NaH (space group Fm-3m, #225), +2.4% uniaxial strain parallel to [001]
functional: PBE+D3(BJ)
static k value: 9.2

wurtzite MgS, -0.8% (0001) biaxial strain
functional: PBEsol
static k value: 6.7
lab value: unstrained MgS (rock salt, Fm-3m): static permittivity 11

NaPF6 (space group Fm-3m, #225)
functional: PBEsol
static k value: 3.3

orthorhombic SrH2
functional: PBEsol
static k value: 10.0

Al3SbAs2 (space group P3m1, #156)
functional: PBEsol
remark: doubtful
static k value: 12.5

wurtzite ZnSe (space group P63mc), +3% biaxial strain in the (0001) plane, other dimensions held
functional: PBEsol
remark: doubtful
static k value: 11.0
lab value: unstrained ZnSe (F-43m): static permittivity 9 (radar frequency)

Zn4SeTe3 (space group Pmm2, #25)
functional: PBEsol
remark: doubtful
static k value: 11.6

wurtzite ZnO, external pressure of 2 GPa
functional: PBEsol
remark: doubtful
static k value: 10.3
lab value: ZnO (wurtzite, P63mc) at ambient pressure: static permittivity 9

GeSiO4 (space group C2221), -1% uniaxial strain along [001]
functional: PBEsol
static k value: 4.9

2H-WSe2, +1% biaxial strain parallel to (0001), zero out-of-plane strain
functional: PBE+D3(BJ)
static k value: 13.3
lab value: unstrained WSe2 (P63/mmc): static permittivity 9 (along c)

w-BN (space group P6_3mc, #186), +3% biaxial strain parallel to (0001), zero out-of-plane strain
functional: PBE
static k value: 7.2
lab value: unstrained BN (phase not stated): static permittivity 7.1 (298 K, from infrared measurement)

half-Heusler TiPtSn, -1.5% (001) biaxial strain
functional: PBEsol
static k value: 24.9